Relaxed structures from a DFT study of Si on C's site near the interface of SiO2 on 4H-SiC(11-20)

They can include metastable forms and reference structures, such as a clean host or a free molecule. Learned potentials proposed many of the starting structures, and made any amorphous part.

A periodic cell (C79H4O57Si107), relaxed in r2SCAN:
247
Lattice="10.6618 0 0 0 10.0772 0 0.455 0.5969 26.1351" pbc="T T T"
C 8.104 2.12 0.502
Si 2.804 0.163 0.576
C 2.822 2.086 0.56
C 4.554 7.085 0.636
Si 6.346 7.63 0.643
C 6.421 9.525 0.593
Si 8.12 0.218 0.689
Si 6.332 2.732 0.75
Si 4.572 5.196 0.694
C 10.05 7.228 0.723
C 1.085 9.521 0.725
Si 1.019 2.642 0.751
C 0.933 4.538 0.76
C 6.338 4.603 0.795
Si 9.921 5.359 0.766
Si 1.176 7.676 0.867
Si 5.448 0.157 2.133
Si 9.02 2.736 2.117
C 3.677 9.622 2.135
Si 0.124 0.178 2.194
C 5.462 2.046 2.238
C 0.119 2.062 2.242
Si 3.698 2.677 2.158
C 3.686 4.561 2.215
C 7.271 7.115 2.204
Si 3.721 7.72 2.223
Si 9.047 7.778 2.216
C 9.013 9.665 2.203
C 9.028 4.627 2.25
Si 1.913 5.17 2.269
Si 7.249 5.231 2.289
C 1.984 7.04 2.352
Si 2.807 0.17 3.675
Si 8.12 0.202 3.73
C 2.796 2.063 3.708
C 8.132 2.095 3.702
Si 6.378 7.741 3.747
C 1.03 9.615 3.73
C 6.352 9.625 3.698
Si 1.014 2.686 3.773
Si 6.351 2.689 3.766
C 1.019 4.568 3.801
C 6.35 4.579 3.795
Si 4.58 5.21 3.757
Si 9.912 5.219 3.79
C 4.611 7.108 3.751
C 9.917 7.12 3.766
Si 1.037 7.726 3.804
C 3.691 9.617 5.199
Si 0.106 0.17 5.263
Si 5.471 0.179 5.266
C 0.126 2.061 5.303
C 5.467 2.071 5.308
Si 3.685 2.702 5.257
Si 9.02 2.702 5.274
C 3.688 4.577 5.286
C 9.02 4.588 5.316
Si 1.912 5.207 5.327
Si 7.245 5.218 5.317
C 1.92 7.104 5.337
C 7.254 7.111 5.293
Si 3.699 7.722 5.29
Si 9.023 7.739 5.298
C 9.013 9.627 5.255
Si 2.685 0.25 6.62
Si 8.171 0.173 6.809
C 2.777 2.12 6.788
C 8.147 2.068 6.827
Si 1.003 2.705 6.843
Si 6.376 2.705 6.842
Si 4.593 5.165 6.824
C 4.606 7.038 6.799
C 9.903 7.114 6.847
Si 6.366 7.726 6.836
C 0.956 9.62 6.805
C 6.418 9.619 6.788
C 1.008 4.578 6.857
C 6.373 4.578 6.853
Si 9.901 5.219 6.856
Si 1.022 7.726 6.861
Si 5.705 0.25 8.383
C 5.514 2.121 8.398
C 10.802 2.076 8.409
Si 3.685 2.659 8.38
Si 9.023 2.692 8.389
C 3.691 4.562 8.394
C 9.022 4.583 8.396
Si 1.884 5.167 8.408
Si 7.247 5.211 8.4
C 1.871 7.041 8.404
C 7.248 7.109 8.384
Si 3.696 7.45 8.38
Si 9.025 7.737 8.392
Si 3.682 9.597 8.387
C 9.022 9.626 8.386
Si 10.796 10.26 8.396
C 8.141 2.066 9.942
Si 9.907 5.218 9.937
C 9.911 7.111 9.936
Si 1.025 7.727 9.95
Si 6.371 7.725 9.93
C 2.771 2.114 9.96
Si 0.999 2.707 9.979
Si 6.371 2.704 9.96
C 1.014 4.579 9.966
C 6.379 4.577 9.954
Si 4.598 5.162 9.964
C 4.61 7.035 9.953
C 0.947 9.626 9.989
C 6.41 9.62 9.974
Si 8.165 10.246 9.962
Si 2.676 0.246 10.152
C 5.448 2.076 11.498
C 10.771 2.082 11.544
Si 3.668 2.696 11.483
Si 9.006 2.698 11.488
C 3.696 4.564 11.5
C 9.035 4.585 11.477
Si 1.928 5.212 11.498
Si 7.259 5.215 11.49
C 1.926 7.108 11.481
C 7.279 7.109 11.467
Si 3.702 7.71 11.459
Si 9.048 7.738 11.486
C 9.005 9.622 11.512
Si 5.447 10.262 11.49
Si 10.754 10.258 11.532
C 3.678 9.607 11.571
C 4.646 7.044 12.936
C 2.737 2.034 12.961
C 8.083 2.052 13.02
C 6.379 4.575 13.044
Si 4.599 5.168 13.038
Si 9.952 5.234 12.994
C 9.955 7.116 13.029
Si 1.073 7.747 13.041
Si 6.381 7.745 12.98
C 6.299 9.636 13.03
Si 8.076 10.23 13.031
Si 1.019 2.727 13.096
Si 6.331 2.692 13.065
C 1.083 4.625 13.074
C 0.998 9.623 13.055
Si 2.766 10.233 13.091
Si 3.857 7.684 14.44
Si 3.571 2.6 14.482
Si 8.972 2.735 14.467
C 9.038 4.614 14.503
Si 7.289 5.303 14.521
C 7.264 7.161 14.523
C 8.986 9.56 14.51
C 5.359 2.042 14.599
C 10.716 2.038 14.618
C 3.726 4.503 14.62
Si 1.992 5.328 14.627
C 2.074 7.208 14.563
Si 9.021 7.704 14.555
C 3.715 9.525 14.573
Si 5.448 10.223 14.631
Si 10.694 10.219 14.554
H 8.495 9.928 15.419
H 2.876 2.086 15.678
O 4.767 7.248 15.766
O 5.47 2.702 15.912
O 0.96 5.05 15.853
O 6.441 5.009 15.887
Si 10.015 5.313 15.943
O 9.703 6.924 15.88
O 3.081 9.438 15.911
O 0.575 9.473 15.902
O 6.209 9.459 15.877
O 8.44 2.345 15.987
O 0.33 2.431 16.027
Si 4.99 4.296 16.018
Si 6.301 7.809 15.999
Si 1.779 8.393 16.005
Si 9.672 2.805 16.971
O 9.595 4.425 17.248
O 4.35 4.631 17.449
O 6.954 7.461 17.447
O 1.623 7.566 17.374
O 9.661 2.052 18.364
Si 7.17 8.11 18.928
Si 4.55 4.272 19.002
Si 1.721 7.771 18.969
O 8.609 8.87 18.979
O 5.856 9.039 19.143
O 3.303 8.017 19.213
O 3.988 2.804 19.282
O 6.12 4.302 19.36
O 0.634 8.91 19.371
O 3.711 10.417 19.609
Si 4.404 9.006 19.847
Si 9.306 2.095 19.936
O 3.752 5.31 19.922
O 1.393 6.455 19.861
Si 9.834 9.197 20.012
Si 3.293 1.728 20.235
O 1.7 1.972 20.241
O 7.753 2.425 20.18
O 7.205 7.072 20.159
O 9.689 0.646 20.49
O 10.162 3.194 20.748
Si 6.869 3.68 20.655
Si 2.463 5.686 20.815
Si 0.989 2.956 21.309
O 7.742 4.846 21.334
O 1.751 4.374 21.411
O 9.718 8.37 21.386
O 4.594 8.628 21.406
Si 7.177 6.33 21.596
O 5.786 3.244 21.748
O 3.708 1.764 21.794
O 3.013 6.597 22.041
O 5.654 6.333 22.158
Si 4.412 7.35 22.38
Si 4.99 2.194 22.658
O 8.105 6.981 22.748
O 1.014 2.273 22.788
Si 8.983 8.334 22.816
O 5.901 0.914 22.965
O 7.991 9.568 23.117
Si 7.192 0.656 23.903
O 8.075 2.023 23.91
O 4.428 7.881 23.9
O 4.528 2.886 24.029
O 10.041 3.768 24.028
O 10.132 8.265 23.958
Si 0.857 3.125 24.152
O 2.22 4.02 24.324
O 7.593 4.561 24.418
Si 8.643 3.301 24.726
Si 3.635 3.67 25.104
O 7.456 7.423 25.45
Si 3.966 8.353 25.359
Si 10.302 8.979 25.389
O 3.864 9.993 25.433
O 6.473 10.469 25.361
O 4.321 5.098 25.507
Si 7.772 5.797 25.485
O 0.969 9.953 25.499
O 9.152 10.117 25.503
O 0.756 2.452 25.625
H 6.014 2.887 25.724
O 9.382 5.652 25.662
O 2.478 7.743 25.687
H 1.915 5.532 26.026

A periodic cell (C79H4O57Si107, charge +1, net moment 1 μB), relaxed in r2SCAN:
247
Lattice="10.6618 0 0 0 10.0772 0 0.455 0.5969 26.1351" pbc="T T T"
C 8.114 2.119 0.499
Si 2.814 0.164 0.569
C 2.833 2.085 0.559
C 4.563 7.084 0.634
Si 6.355 7.63 0.635
C 6.432 9.525 0.586
Si 8.131 0.219 0.681
Si 1.03 2.642 0.742
Si 6.343 2.732 0.738
Si 4.582 5.195 0.685
C 10.061 7.228 0.721
C 1.097 9.52 0.724
C 0.943 4.537 0.757
C 6.348 4.604 0.788
Si 9.931 5.359 0.757
Si 1.185 7.675 0.862
Si 5.462 0.158 2.121
Si 3.71 2.678 2.147
Si 9.031 2.737 2.106
C 3.691 9.621 2.136
Si 0.134 0.179 2.186
C 5.473 2.046 2.233
C 0.13 2.062 2.24
C 3.695 4.561 2.212
C 9.037 4.627 2.247
C 7.28 7.115 2.201
Si 3.731 7.717 2.215
Si 9.056 7.777 2.208
C 9.025 9.665 2.202
Si 1.922 5.17 2.262
Si 7.259 5.231 2.278
C 1.993 7.04 2.352
Si 2.815 0.173 3.661
Si 8.137 0.204 3.722
C 2.805 2.063 3.707
C 8.144 2.096 3.7
Si 4.589 5.21 3.748
C 4.62 7.108 3.75
Si 6.389 7.738 3.739
C 1.043 9.615 3.733
C 6.369 9.624 3.695
Si 1.022 2.688 3.766
Si 6.362 2.692 3.753
C 1.026 4.568 3.8
C 6.359 4.58 3.791
Si 9.919 5.218 3.782
C 9.925 7.12 3.766
Si 1.045 7.722 3.799
Si 5.486 0.184 5.244
Si 3.698 2.709 5.245
C 3.706 9.615 5.201
Si 0.127 0.176 5.258
C 0.135 2.061 5.304
C 5.475 2.073 5.3
Si 9.025 2.703 5.268
C 3.694 4.578 5.284
C 9.026 4.588 5.316
Si 1.916 5.205 5.322
Si 7.252 5.217 5.31
C 1.927 7.103 5.337
C 7.261 7.112 5.293
Si 3.706 7.713 5.283
Si 9.033 7.734 5.295
C 9.029 9.625 5.265
Si 2.712 0.275 6.584
Si 8.182 0.179 6.807
C 2.787 2.12 6.787
C 8.148 2.069 6.826
Si 0.999 2.707 6.847
Si 6.378 2.712 6.827
Si 4.596 5.162 6.821
C 4.609 7.036 6.799
C 9.91 7.115 6.849
Si 6.371 7.715 6.832
C 0.996 9.617 6.833
C 6.41 9.616 6.783
C 1.013 4.577 6.858
C 6.375 4.579 6.851
Si 9.903 5.218 6.855
Si 1.031 7.715 6.861
Si 5.726 0.277 8.349
C 5.509 2.118 8.39
C 10.799 2.078 8.412
Si 3.677 2.672 8.389
Si 9.018 2.698 8.389
C 3.69 4.565 8.395
C 9.021 4.585 8.396
Si 1.88 5.164 8.414
Si 7.246 5.209 8.4
C 1.87 7.042 8.409
C 7.247 7.108 8.384
Si 3.699 7.429 8.377
Si 9.026 7.734 8.393
Si 3.662 9.582 8.411
C 9.019 9.626 8.384
Si 10.797 10.266 8.407
C 8.131 2.067 9.939
Si 9.9 5.219 9.941
C 9.905 7.113 9.938
Si 6.364 7.714 9.928
C 2.764 2.12 9.962
Si 0.988 2.713 9.986
Si 6.361 2.707 9.97
C 1.008 4.582 9.969
C 6.371 4.576 9.952
Si 4.59 5.161 9.973
C 4.602 7.035 9.957
Si 1.019 7.725 9.959
C 0.94 9.626 9.993
C 6.362 9.617 9.954
Si 8.155 10.255 9.95
Si 2.664 0.26 10.175
C 5.437 2.079 11.5
C 10.761 2.083 11.545
Si 3.658 2.703 11.494
Si 8.995 2.701 11.496
C 3.688 4.568 11.505
C 9.025 4.587 11.478
Si 1.918 5.214 11.508
Si 7.25 5.215 11.496
C 1.917 7.109 11.486
C 7.267 7.111 11.466
Si 3.691 7.709 11.47
Si 9.037 7.736 11.49
C 8.978 9.622 11.505
Si 5.43 10.269 11.501
Si 10.738 10.263 11.538
C 3.666 9.608 11.579
C 4.635 7.047 12.941
C 2.726 2.038 12.964
C 8.073 2.055 13.022
C 6.368 4.578 13.045
Si 4.589 5.171 13.049
Si 9.941 5.237 13.002
C 9.942 7.119 13.03
Si 6.37 7.746 12.987
C 6.286 9.639 13.029
Si 8.061 10.235 13.038
Si 1.007 2.732 13.105
Si 6.322 2.697 13.074
C 1.072 4.628 13.077
Si 1.06 7.748 13.05
C 0.979 9.625 13.057
Si 2.748 10.238 13.102
Si 3.845 7.686 14.449
Si 3.56 2.604 14.49
Si 8.962 2.739 14.476
C 9.027 4.616 14.506
Si 7.279 5.305 14.528
C 7.252 7.164 14.525
C 8.972 9.563 14.512
C 5.348 2.045 14.602
C 10.706 2.041 14.623
C 3.715 4.506 14.626
Si 1.982 5.331 14.637
C 2.061 7.211 14.567
Si 9.009 7.706 14.563
C 3.699 9.528 14.579
Si 5.434 10.226 14.638
Si 10.68 10.222 14.564
H 8.478 9.931 15.419
H 2.86 2.083 15.68
O 4.756 7.25 15.768
O 5.455 2.702 15.914
O 6.43 5.008 15.888
O 0.947 5.051 15.857
O 9.693 6.926 15.88
O 3.069 9.44 15.913
O 0.562 9.472 15.904
O 6.197 9.46 15.875
O 8.43 2.344 15.991
O 0.319 2.435 16.028
Si 4.978 4.297 16.03
Si 10.003 5.315 15.953
Si 6.291 7.811 16.009
Si 1.767 8.392 16.019
Si 9.661 2.803 16.98
O 9.58 4.425 17.251
O 6.95 7.463 17.448
O 1.615 7.561 17.379
O 4.339 4.632 17.457
O 9.66 2.047 18.368
Si 7.169 8.115 18.933
Si 4.547 4.265 19.012
Si 1.722 7.768 18.978
O 8.611 8.869 18.973
O 5.853 9.043 19.139
O 3.309 8.001 19.207
O 4.014 2.783 19.275
O 6.118 4.316 19.363
O 0.638 8.912 19.369
O 3.686 10.402 19.612
Si 4.4 9.001 19.846
Si 9.3 2.089 19.942
O 3.733 5.285 19.934
O 1.388 6.457 19.873
Si 9.836 9.193 20.009
Si 3.295 1.724 20.231
O 1.707 1.994 20.232
O 7.748 2.425 20.173
O 7.205 7.079 20.165
O 9.684 0.64 20.493
Si 6.871 3.684 20.652
O 10.156 3.186 20.755
Si 2.453 5.682 20.829
Si 0.986 2.957 21.311
O 7.75 4.846 21.331
O 1.729 4.383 21.437
O 9.719 8.36 21.379
O 4.598 8.622 21.403
Si 7.181 6.328 21.597
O 3.713 1.764 21.79
O 5.792 3.25 21.751
O 3.016 6.595 22.048
O 5.659 6.327 22.16
Si 4.418 7.344 22.377
Si 4.996 2.192 22.65
O 1.018 2.262 22.787
O 8.108 6.976 22.755
Si 8.99 8.328 22.811
O 5.908 0.911 22.959
O 8.002 9.563 23.119
Si 7.199 0.653 23.892
O 8.085 2.018 23.907
O 4.441 7.879 23.898
O 4.538 2.876 24.03
O 10.053 3.769 24.029
O 10.143 8.262 23.954
Si 0.866 3.118 24.145
O 2.227 4.015 24.326
O 7.6 4.557 24.415
Si 8.653 3.299 24.713
Si 3.646 3.667 25.095
O 7.465 7.423 25.447
Si 3.976 8.351 25.352
Si 10.315 8.977 25.38
O 3.877 9.991 25.436
O 6.484 10.47 25.357
O 4.328 5.095 25.506
Si 7.781 5.798 25.473
O 0.985 9.949 25.5
O 9.169 10.117 25.503
O 0.764 2.447 25.624
H 6.023 2.881 25.717
O 9.39 5.653 25.658
O 2.49 7.74 25.688
H 1.925 5.53 26.021

A periodic cell (C79H4O57Si107, charge +1, net moment 1 μB), relaxed in HSE06:
247
Lattice="10.6618 0 0 0 10.0772 0 0.455 0.5969 26.1351" pbc="T T T"
C 8.109 2.117 0.523
Si 2.804 0.158 0.582
C 2.829 2.08 0.57
C 4.556 7.08 0.644
C 6.423 9.523 0.597
Si 8.123 0.215 0.703
Si 4.577 5.193 0.706
C 10.056 7.225 0.738
Si 6.349 7.624 0.652
C 1.083 9.517 0.731
Si 1.029 2.64 0.754
Si 6.337 2.731 0.758
C 0.94 4.536 0.776
C 6.341 4.601 0.816
Si 9.928 5.357 0.782
Si 1.18 7.674 0.88
Si 5.455 0.152 2.132
Si 9.025 2.733 2.122
C 3.682 9.618 2.143
Si 0.129 0.176 2.198
C 5.465 2.04 2.247
C 0.123 2.059 2.25
Si 3.703 2.673 2.158
C 3.69 4.556 2.228
C 7.277 7.112 2.216
Si 3.726 7.715 2.224
Si 9.053 7.775 2.223
C 9.02 9.662 2.219
C 9.033 4.623 2.266
Si 1.918 5.166 2.277
Si 7.257 5.229 2.299
C 1.991 7.036 2.366
Si 2.809 0.169 3.668
Si 8.128 0.201 3.733
C 2.797 2.059 3.713
C 8.136 2.093 3.711
Si 6.385 7.736 3.749
C 1.035 9.613 3.74
C 6.362 9.621 3.705
Si 1.016 2.684 3.773
Si 6.355 2.688 3.762
C 1.022 4.565 3.811
C 6.354 4.577 3.805
Si 4.585 5.209 3.757
Si 9.917 5.216 3.795
C 4.619 7.106 3.757
C 9.923 7.117 3.776
Si 1.042 7.722 3.808
Si 5.473 0.181 5.247
Si 3.689 2.709 5.246
C 3.699 9.614 5.197
Si 0.118 0.173 5.265
C 0.128 2.059 5.309
C 5.466 2.069 5.306
Si 9.02 2.7 5.272
C 3.691 4.578 5.288
C 9.023 4.585 5.325
Si 1.915 5.205 5.327
Si 7.25 5.212 5.319
C 1.927 7.103 5.342
C 7.261 7.107 5.3
Si 3.704 7.715 5.286
Si 9.031 7.731 5.302
C 9.018 9.622 5.27
Si 2.709 0.279 6.585
Si 8.178 0.176 6.812
C 2.78 2.128 6.784
C 8.142 2.064 6.83
Si 0.997 2.709 6.844
Si 6.372 2.703 6.826
Si 4.596 5.157 6.82
C 4.614 7.031 6.797
Si 6.372 7.706 6.835
C 0.987 9.619 6.825
C 6.393 9.609 6.792
C 1.012 4.58 6.86
C 6.373 4.571 6.858
Si 9.904 5.218 6.857
C 9.913 7.114 6.851
Si 1.034 7.72 6.86
Si 5.753 0.271 8.363
C 5.498 2.101 8.392
C 10.799 2.077 8.408
Si 3.669 2.668 8.379
Si 9.018 2.695 8.387
C 3.693 4.564 8.394
C 9.023 4.582 8.395
Si 1.886 5.166 8.41
Si 7.249 5.203 8.399
C 1.883 7.05 8.406
C 7.252 7.102 8.383
Si 3.722 7.416 8.38
Si 9.03 7.73 8.391
Si 3.641 9.575 8.396
C 9.02 9.623 8.383
Si 10.8 10.266 8.398
C 8.13 2.062 9.933
C 6.376 4.569 9.947
Si 9.906 5.217 9.934
C 9.915 7.111 9.931
Si 6.372 7.704 9.927
Si 8.162 10.251 9.947
C 2.767 2.12 9.956
Si 0.99 2.712 9.978
Si 6.362 2.7 9.969
C 1.013 4.583 9.962
Si 4.597 5.154 9.968
C 4.614 7.026 9.955
Si 1.029 7.724 9.952
C 0.955 9.625 9.979
C 6.364 9.61 9.952
Si 2.676 0.266 10.181
C 5.439 2.075 11.493
C 10.764 2.082 11.534
Si 3.663 2.702 11.485
Si 8.999 2.698 11.486
C 3.693 4.565 11.497
C 9.032 4.584 11.468
Si 1.925 5.213 11.497
Si 7.257 5.21 11.487
C 1.926 7.108 11.476
C 7.278 7.107 11.458
Si 3.7 7.706 11.461
Si 9.047 7.732 11.48
C 8.989 9.618 11.493
Si 5.434 10.265 11.495
Si 10.747 10.262 11.525
C 3.673 9.605 11.574
C 2.728 2.034 12.948
C 4.646 7.044 12.927
C 8.078 2.051 13.009
C 6.375 4.575 13.032
Si 4.597 5.169 13.037
Si 9.949 5.235 12.987
C 9.953 7.116 13.015
Si 1.07 7.747 13.037
Si 6.379 7.744 12.975
C 0.988 9.624 13.039
C 6.295 9.636 13.015
Si 8.069 10.232 13.023
Si 1.011 2.728 13.091
Si 6.326 2.693 13.061
C 1.079 4.626 13.064
Si 2.756 10.234 13.093
Si 3.856 7.689 14.432
Si 3.568 2.604 14.469
Si 8.972 2.738 14.459
C 9.034 4.616 14.488
Si 7.286 5.306 14.511
C 7.261 7.164 14.511
Si 9.018 7.703 14.543
C 8.98 9.56 14.493
Si 10.686 10.222 14.541
C 5.355 2.047 14.587
C 10.715 2.043 14.612
C 3.723 4.505 14.608
Si 1.991 5.333 14.617
C 2.073 7.212 14.552
C 3.701 9.531 14.572
Si 5.437 10.226 14.618
H 8.486 9.928 15.4
H 2.874 2.086 15.664
O 4.767 7.258 15.749
O 0.956 5.058 15.834
O 6.208 9.464 15.85
O 5.466 2.7 15.879
O 6.432 5.009 15.867
Si 10.014 5.317 15.928
O 9.701 6.925 15.857
O 3.077 9.441 15.887
O 0.574 9.473 15.877
O 8.448 2.348 15.975
O 0.326 2.443 15.994
Si 4.988 4.29 16.01
Si 6.298 7.818 15.992
Si 1.777 8.398 16.001
Si 9.678 2.814 16.956
O 9.595 4.431 17.225
O 4.35 4.613 17.437
O 6.949 7.482 17.435
O 1.622 7.585 17.37
O 9.684 2.071 18.348
Si 7.157 8.118 18.926
Si 4.536 4.281 19.001
Si 1.703 7.789 18.97
O 8.591 8.879 18.981
O 5.837 9.031 19.141
O 3.277 8.044 19.222
O 3.982 2.817 19.291
O 6.1 4.328 19.369
O 0.607 8.919 19.355
O 3.721 10.437 19.613
Si 9.31 2.116 19.917
O 3.721 5.328 19.889
O 1.375 6.475 19.86
Si 4.39 9.019 19.854
Si 9.816 9.212 20.007
O 7.761 2.466 20.137
O 7.2 7.077 20.148
Si 3.299 1.74 20.248
O 1.709 1.983 20.26
O 9.669 0.664 20.468
Si 6.87 3.7 20.647
O 10.168 3.201 20.741
Si 2.449 5.702 20.803
Si 0.99 2.974 21.311
O 7.734 4.865 21.333
O 1.743 4.394 21.408
O 9.716 8.407 21.393
O 4.578 8.643 21.411
Si 7.173 6.349 21.589
O 3.724 1.776 21.802
O 5.812 3.237 21.75
O 3.012 6.604 22.028
O 5.654 6.359 22.155
Si 4.403 7.361 22.376
Si 5.004 2.204 22.664
O 8.102 7.003 22.737
O 1.015 2.301 22.794
Si 8.984 8.35 22.82
O 5.908 0.928 22.996
O 7.996 9.577 23.146
Si 7.199 0.664 23.925
O 8.087 2.022 23.945
O 4.409 7.878 23.903
O 4.537 2.903 24.033
O 10.131 8.27 23.968
O 10.047 3.774 24.059
Si 0.862 3.134 24.163
O 2.223 4.025 24.351
O 7.599 4.556 24.449
Si 8.653 3.302 24.75
Si 3.643 3.671 25.111
Si 3.962 8.347 25.363
Si 10.306 8.975 25.398
O 6.486 10.473 25.387
O 4.325 5.092 25.531
Si 7.778 5.791 25.508
O 7.459 7.411 25.472
O 0.972 9.947 25.527
O 3.867 9.984 25.451
O 9.159 10.111 25.529
O 0.767 2.451 25.634
H 6.016 2.888 25.733
O 9.384 5.646 25.689
O 2.48 7.739 25.707
H 1.919 5.531 26.04

A periodic cell (C79H4O57Si107), relaxed in HSE06:
247
Lattice="10.6618 0 0 0 10.0772 0 0.455 0.5969 26.1351" pbc="T T T"
C 8.104 2.116 0.525
Si 2.8 0.154 0.59
C 2.825 2.078 0.573
C 4.552 7.078 0.647
C 6.418 9.521 0.601
Si 8.118 0.211 0.709
Si 4.573 5.191 0.715
C 10.051 7.223 0.739
Si 6.345 7.622 0.66
C 1.078 9.516 0.732
Si 1.024 2.638 0.763
Si 6.332 2.728 0.768
C 0.935 4.533 0.779
C 6.337 4.598 0.821
Si 9.923 5.354 0.79
Si 1.176 7.672 0.885
Si 5.448 0.149 2.143
Si 9.02 2.73 2.132
C 3.676 9.616 2.145
Si 0.125 0.172 2.205
Si 3.699 2.67 2.169
C 3.686 4.553 2.231
C 7.272 7.11 2.217
Si 3.722 7.714 2.233
Si 9.048 7.773 2.229
C 9.014 9.66 2.218
C 5.461 2.037 2.251
C 0.118 2.056 2.252
C 9.028 4.621 2.269
Si 1.914 5.163 2.284
Si 7.252 5.226 2.308
C 1.987 7.033 2.366
Si 2.806 0.164 3.682
Si 8.119 0.197 3.74
C 2.794 2.056 3.716
C 8.131 2.09 3.712
C 1.032 9.61 3.738
C 6.352 9.62 3.706
Si 1.014 2.679 3.782
Si 6.35 2.683 3.776
C 1.019 4.562 3.813
C 6.349 4.574 3.808
Si 4.581 5.205 3.767
Si 9.914 5.214 3.802
C 4.613 7.103 3.759
C 9.919 7.114 3.776
Si 1.039 7.721 3.815
Si 6.379 7.736 3.757
C 3.692 9.612 5.203
Si 0.105 0.165 5.267
Si 5.47 0.174 5.271
C 0.124 2.056 5.308
C 5.465 2.066 5.314
Si 3.684 2.698 5.261
Si 9.019 2.697 5.28
C 3.688 4.572 5.293
C 9.02 4.583 5.324
Si 1.913 5.202 5.334
Si 7.247 5.214 5.325
C 1.922 7.099 5.343
C 7.256 7.106 5.299
Si 3.701 7.718 5.295
Si 9.024 7.734 5.304
C 9.013 9.622 5.26
Si 2.682 0.248 6.619
Si 8.171 0.17 6.81
C 2.776 2.117 6.789
C 8.145 2.064 6.829
Si 1.001 2.7 6.845
Si 6.375 2.701 6.843
Si 4.595 5.16 6.827
C 4.609 7.033 6.8
C 9.906 7.11 6.849
Si 6.367 7.722 6.838
C 0.956 9.616 6.806
C 6.419 9.616 6.789
C 1.007 4.573 6.859
C 6.374 4.574 6.857
Si 9.902 5.216 6.859
Si 1.024 7.722 6.863
Si 5.707 0.249 8.379
C 5.511 2.118 8.396
C 10.8 2.073 8.408
Si 3.684 2.656 8.377
Si 9.021 2.689 8.387
C 3.691 4.56 8.393
C 9.022 4.58 8.395
Si 1.885 5.163 8.407
Si 7.248 5.208 8.399
C 1.873 7.037 8.403
C 7.25 7.105 8.383
Si 3.698 7.442 8.377
Si 9.026 7.734 8.39
Si 3.682 9.593 8.384
C 9.022 9.623 8.384
Si 10.795 10.257 8.393
C 8.139 2.063 9.936
C 6.38 4.574 9.95
Si 9.908 5.216 9.931
C 4.613 7.032 9.947
C 9.914 7.109 9.93
Si 1.026 7.725 9.944
Si 6.373 7.723 9.924
C 2.768 2.113 9.952
Si 0.997 2.705 9.974
Si 6.37 2.701 9.954
C 1.013 4.577 9.961
Si 4.599 5.16 9.959
C 0.947 9.623 9.982
C 6.411 9.618 9.967
Si 8.165 10.245 9.955
Si 2.673 0.246 10.147
Si 3.704 7.71 11.448
C 5.446 2.075 11.488
C 10.769 2.08 11.535
Si 3.667 2.695 11.472
Si 9.004 2.696 11.479
C 3.696 4.562 11.492
C 9.035 4.584 11.468
Si 1.929 5.211 11.489
Si 7.261 5.214 11.481
C 1.928 7.106 11.472
C 7.282 7.108 11.458
Si 9.05 7.737 11.476
C 9.005 9.62 11.501
Si 5.446 10.261 11.477
Si 10.753 10.257 11.521
C 3.679 9.605 11.561
C 2.734 2.033 12.945
C 4.65 7.043 12.922
C 8.081 2.051 13.008
Si 6.329 2.69 13.05
C 6.379 4.574 13.031
Si 4.601 5.168 13.025
Si 9.954 5.234 12.98
C 9.958 7.115 13.014
Si 1.076 7.747 13.028
Si 6.383 7.746 12.967
C 0.999 9.623 13.04
C 6.298 9.637 13.015
Si 8.075 10.23 13.017
Si 1.016 2.726 13.083
C 1.083 4.624 13.062
Si 2.767 10.232 13.077
Si 3.861 7.689 14.422
Si 3.572 2.603 14.46
Si 8.976 2.736 14.452
C 9.038 4.615 14.485
Si 7.289 5.306 14.504
C 2.078 7.212 14.548
C 7.265 7.164 14.508
Si 9.023 7.704 14.536
C 8.986 9.56 14.493
Si 10.693 10.22 14.534
C 5.359 2.047 14.582
C 10.719 2.042 14.608
C 3.727 4.505 14.603
Si 1.995 5.332 14.608
C 3.709 9.53 14.563
Si 5.443 10.226 14.608
H 8.495 9.928 15.401
H 2.885 2.091 15.662
O 4.769 7.26 15.747
O 0.961 5.061 15.831
O 5.477 2.703 15.874
O 6.437 5.015 15.866
Si 10.018 5.319 15.919
O 9.703 6.925 15.857
O 3.079 9.445 15.879
O 0.576 9.474 15.877
O 6.209 9.466 15.851
O 8.452 2.35 15.973
O 0.332 2.442 15.994
Si 4.993 4.291 15.997
Si 6.301 7.821 15.981
Si 1.782 8.4 15.988
Si 9.684 2.818 16.948
O 9.604 4.435 17.223
O 4.358 4.611 17.431
O 6.946 7.487 17.434
O 1.631 7.593 17.366
O 9.684 2.079 18.346
Si 7.156 8.121 18.92
Si 4.54 4.282 18.992
Si 1.705 7.793 18.962
O 8.589 8.884 18.983
O 5.839 9.036 19.149
O 3.278 8.047 19.229
O 3.987 2.819 19.291
O 6.102 4.328 19.372
O 0.607 8.919 19.356
O 3.72 10.44 19.617
Si 9.313 2.123 19.913
O 3.724 5.328 19.882
O 1.377 6.477 19.853
Si 4.391 9.022 19.857
Si 9.817 9.217 20.006
O 7.764 2.469 20.143
O 7.201 7.078 20.143
Si 3.302 1.745 20.25
O 1.712 1.988 20.262
O 9.674 0.67 20.463
O 10.171 3.207 20.738
Si 6.87 3.702 20.65
Si 2.453 5.706 20.795
Si 0.992 2.979 21.313
O 7.734 4.87 21.333
O 1.746 4.399 21.403
O 9.718 8.415 21.395
O 4.577 8.65 21.416
Si 7.172 6.355 21.586
O 3.728 1.781 21.803
O 5.812 3.241 21.755
O 3.014 6.607 22.02
O 5.653 6.366 22.151
Si 4.402 7.366 22.38
Si 5.005 2.209 22.671
O 8.102 7.01 22.73
O 1.014 2.308 22.794
Si 8.983 8.356 22.822
O 5.91 0.933 22.998
O 7.992 9.583 23.141
Si 7.199 0.667 23.933
O 8.086 2.026 23.947
O 4.403 7.877 23.906
O 4.533 2.907 24.035
O 10.127 8.275 23.969
O 10.044 3.772 24.06
Si 0.861 3.137 24.169
O 2.223 4.026 24.35
O 7.598 4.557 24.452
Si 8.651 3.303 24.762
Si 3.639 3.669 25.122
Si 3.958 8.346 25.371
Si 10.3 8.975 25.406
O 6.483 10.471 25.388
O 4.322 5.092 25.533
Si 7.774 5.789 25.518
O 7.454 7.408 25.473
O 0.964 9.948 25.528
O 3.862 9.983 25.452
O 9.149 10.11 25.527
O 0.765 2.452 25.636
H 6.014 2.89 25.737
O 9.381 5.643 25.692
O 2.473 7.74 25.706
H 1.914 5.53 26.043
